Calculated properties

## Al₃Ir₂RhRu₃Ti₃ (space group Imm2, #44)
r²SCAN results
average distance from Ir to its 8 nearest neighbors: 2.623 Å